{"compound": "GeO2 with an amorphous structure", "system": "reaction Ge-O + HF → Ge-F + H-O of one molecule with one Ge-O bond, at one 1.76 Å bond picked as typical, with the attacked Ge bonded to O at 1.74, O at 1.76, O at 1.76 and O at 1.77 Å, and the leaving O to 2 Ge at an angle of 126° to the bond", "method": "transition-state theory on r2SCAN+rVV10", "remark": "not checked against measurements; a learned potential made the glass; the attacked bond doesn't fully break; no tunnelling or back reaction", "decadic logarithm of the kinetic prefactor in s⁻¹ with the zero-point vibrational term at 25 °C": 13.5, "intrinsic rate constant at 400 °C with the molecule in place at the bond (log10 of the value in s⁻¹)": 6.3, "log₁₀ of the pseudo-first-order rate constant per bond in s⁻¹, in equilibrium with gas at 1 bar and 400 °C": 2.8, "decadic logarithm of the kinetic prefactor in s⁻¹ with the zero-point vibrational term at 400 °C": 12.6, "intrinsic rate constant at 900 °C with the molecule in place at the bond (log10 of the value in s⁻¹)": 8.7, "log₁₀ of the pseudo-first-order rate constant per bond in s⁻¹, in equilibrium with gas at 1 bar and 900 °C": 3.9}
{"compound": "β-Si3N4", "space_group": "P63/m", "system": "vacancy of N next to interstitial H, in its lowest form at each charge", "method": "DD-r2SCAN", "remark": "not checked against measurements", "min eig(P_ij), elastic dipole tensor, q = +2, E_F − E_VBM = 0 (positive for expansion) [eV]": -0.9, "middle principal elastic dipole moment at charge +2, Fermi level at VBM (sign convention: positive expands the crystal) [eV]": 5.7, "largest principal elastic dipole component, q = +2, Fermi level referenced to and set at the VBM (positive sign for lattice dilation) [eV]": 9.6}